Ti9Nb intermetallic (P-6m2), P = 5 GPa by r2SCAN → volume per atom 17 Å³ per atom